Co(CO)₂* on Al/Co-terminated CoAl(110) precovered with 6.6 CO/nm², cell cross-section 0.91 nm^2 by rev-vdW-DF2 (remark: the program warned about an electronic state; the layer rearranges into a higher form than its reference, and a lower one may exist) → longest C-O bond length in the adsorbate 1.25 Å